DFT results

B at the Σ13(431)[1̄11] symmetric tilt GB in bcc Mo, 0.99 solutes per nm² of boundary / RPBE (remark: the same calculation in r2SCAN missed its lab check) / most negative segregation energy among the sites, from the most stable site in bulk Mo (negative = attractive): -2.35 eV